- monoclinic HfO2 (space group P21/c), Sn on Hf's site next to W on Hf's site: HSE06 hybrid DFT metastable transition level ε(0/−1) measured from the VBM 4.67 eV, metastable transition level ε(0/−1) measured down from the CBM 1.02 eV, metastable transition level ε(−1/−2) measured from the VBM 4.30 eV, metastable transition level ε(−1/−2) measured down from the CBM 1.38 eV
- AuCaSb (space group P63/mmc, no. 194), (10-12)-oriented surface, terminated by AuSb over 2 Ca: r2SCAN meta-GGA work function φ 3.60 eV